1. Cs2Li4LaAcAs4 (C2/m): DFT (PBEsol) hole effective mass (harmonic mean over directions) 0.355 m₀, G<sub>H</sub> 21.29 GPa, E<sub>Hill</sub> 51.86 GPa, maximum phonon frequency at Γ (simulation cell) 382.2 cm^-1, VRH Poisson's ratio 0.218, longitudinal wave velocity of the polycrystalline aggregate 3.475 km/s
2. Ag<sub>2</sub>HgSiO<sub>4</sub> (Pmn2<sub>1</sub>, orthorhombic): DFT (r2SCAN) calculated smallest valence-to-conduction band gap at the same k-point 0.356 eV
3. Cd<sub>5</sub>HgSe<sub>6</sub> (P3m1, trigonal): DFT-LDA formation energy per atom -0.5 eV per atom
4. CoIrGe<sub>2</sub>Si<sub>2</sub> (R-3m, rhombohedral): PET-OMat-S (machine-learned potential) average volume per atom 15 A^3/atom